DFT results

Task: estimate the DFT (r2SCAN) result for substitutional beryllium on an molybdenum site in a-Mo2C (averaged over sites) (remark: a learned potential made the glass).
Answer: magnetic moment of Be 0 μB and distance from Be to its nearest atom 1.93 Å